First-principles data

| Crystal | Symmetry | Functional | Remark | Result | measured |
|---|---|---|---|---|---|
| Pd5InSi(112) surface | No. 123 | DFT-r2SCAN | - | work function 4.7 eV | - |
| Sr2MnSi2O7 | No. 113 | DFT-r2SCAN | - | bulk modulus 92 GPa | - |
| rocksalt calcium selenide | No. 225 | r2SCAN+rVV10 | - | shear modulus 37.3 GPa; Young's modulus 90.9 GPa | - |
| LaPt4B | No. 191 | DFT-r2SCAN | - | magnetic moment 0.0 μB/atom | - |
| rutile stannic oxide | No. 136 | the RPA on formation and cohesion (on r2SCAN's orbitals) | from white Sn | formation energy by the RPA -1.96 eV per atom | formation enthalpy = -577.6 kJ/mol (298 K) |
| rocksalt yttrium mononitride | No. 225 | the RPA on formation and cohesion (on r2SCAN's orbitals) | - | cohesive energy by the RPA 6.44 eV per atom; formation energy by the RPA -1.92 eV per atom | cohesive energy = 1197 kJ/mol (heats of formation), formation enthalpy = -301 kJ/mol, or -1.56 eV/atom (298 K) |
| ordered Hf0.75Zr0.25O2 | No. 121 | DFT-HSE06 | - | calculated least direct gap 6.16 eV | - |
| Hf3Ga5 | No. 63 | DFT-r2SCAN | - | formation energy -0.5 eV/atom | - |